Computed values

At the r2SCAN ΔSCF on r2SCAN+rVV10 geometries level, a surface Si atom (bonded to Si and 2 Ge, and to F of the adsorbate; 0.5 Å below the adsorbate-free surface's top heavy atom; one of 2 alike) beside reacted ClF3 (split into Cl (on Ge) and 3 × F (on Si)) on uncovered (100) face of Si0.5Ge0.5, reconstructed into asymmetric dimers with primitive (2×2) periodicity (coverage 0.82 per nm²) (remark: one random arrangement of the alloy; other products may be lower) shows a BE(Si 2p3/2) relative to E_vac of the surface prior to adsorption (single-line experimental calibration) of 105.28 eV, a ΔBE(Si 2p3/2) vs. the substrate peak of 1.07 eV, a Si 2p3/2 XPS shift due to initial-state effects, measured from the substrate's own peak of 0.70 eV and a final-state relaxation term in BE(Si 2p3/2) − BE(substrate Si 2p3/2) of 0.37 eV.
At the HSE06 ΔSCF on r2SCAN+rVV10 geometries level, a Si atom (bonded to N and 3 C) of intact adsorbed SiMe3(NMe2) on (0001)-oriented wurtzite-phase ZnO, surface-hydroxylated to 5.6 bridging OH groups/nm² (coverage 0.92 per nm²) (remark: its lab check passed, but had no case like this; the slab has an unscreened polarization field; the slab's own field lowers the top's lines by roughly 0.2 eV against the substrate's; a bond of the surface opens) shows a BE(Si 2p3/2) relative to E_vac of the surface prior to adsorption (single-line experimental calibration) of 104.92 eV.
According to RPBE ΔSCF on r2SCAN+rVV10 geometries, a surface Si atom (bonded to 4 Ti and 3 Si, and to Sn of the adsorbate; level with the adsorbate-free surface's top heavy atom) beside intact adsorbed Sn(NMe2)4 on pristine C54 TiSi2(001) (coverage 0.64 per nm²) (remark: its lab check passed, but had no case like this; the thin slab distorts; the surface is metastable, as it has a lower form; partly dissociated, with a bond stretched by over 18%; at best metastable, as a reacted form is lower) has a Si 2p3/2 core-level binding energy (CLBE, Fermi-level reference, aligned to one measured peak) of 99.21 eV and a ΔBE(Si 2p3/2) vs. the substrate peak of 0.14 eV.
At the HSE06 ΔSCF on r2SCAN+rVV10 geometries level, a surface Si atom (bonded to 3 C, and to N of the adsorbate; level with the adsorbate-free surface's top heavy atom) beside intact adsorbed SiMe3(NMe2) on 4H-SiC slab with a bare (11-20) face (coverage 0.93 per nm²) (remark: its lab check passed, but had no case like this; at best metastable, as a reacted form is lower) shows a BE(Si 2p3/2) relative to E_vac of the surface prior to adsorption (single-line experimental calibration) of 105.83 eV and a ΔBE(Si 2p3/2) vs. the substrate peak of 0.27 eV.